First-principles data

According to DFT-r2SCAN, Tc2ZnSi3 (P4/nmm) has a formation energy of -0.42 eV/atom.